Simulation summary

## C3S (Ca3SiO5) (space group P-43m)
PBEsol results
Poisson's ratio (Hill average): 0.324
longitudinal speed of sound in a polycrystal: 7.303 km/s
transverse speed of sound in a polycrystal: 3.729 km/s
elastic Debye temperature: 523.2 K

## HfRuRhAl (space group F-43m)
r2SCAN results
Poisson's ratio (Hill average): 0.268
longitudinal speed of sound in a polycrystal: 5.775 km/s
transverse speed of sound in a polycrystal: 3.253 km/s
elastic Debye temperature: 436.1 K

## Rh6CuNiAl4 (space group I4/mmm)
PBEsol results
Poisson's ratio (Hill average): 0.297
longitudinal speed of sound in a polycrystal: 6.227 km/s
transverse speed of sound in a polycrystal: 3.343 km/s
elastic Debye temperature: 474.2 K

## calcium nitride fluoride (Ca2NF) (space group Fd-3m)
PBEsol results
Poisson's ratio (Hill average): 0.237
longitudinal speed of sound in a polycrystal: 6.667 km/s
transverse speed of sound in a polycrystal: 3.913 km/s
elastic Debye temperature: 523.1 K

## cubic perovskite caesium magnesium chloride (space group Pm-3m)
PBEsol results
Poisson's ratio (Hill average): 0.245
longitudinal speed of sound in a polycrystal: 4.338 km/s
transverse speed of sound in a polycrystal: 2.522 km/s
elastic Debye temperature: 283.3 K

## copper tantalum sulfide (Cu3TaS4) (space group P-43m)
PBEsol results
Poisson's ratio (Hill average): 0.406
longitudinal speed of sound in a polycrystal: 4.538 km/s
transverse speed of sound in a polycrystal: 1.808 km/s
elastic Debye temperature: 232.0 K

## Zn6GeO8 (space group Fm-3m)
rigid-ion Morse (force field) results
Poisson's ratio (Hill average): 0.257
longitudinal speed of sound in a polycrystal: 6.537 km/s
transverse speed of sound in a polycrystal: 3.739 km/s
elastic Debye temperature: 579.9 K

## Mg2Sc6CO (space group Fm-3m)
HSE06 results
Poisson's ratio (Hill average): 0.221
longitudinal speed of sound in a polycrystal: 7.468 km/s
transverse speed of sound in a polycrystal: 4.467 km/s
elastic Debye temperature: 553.5 K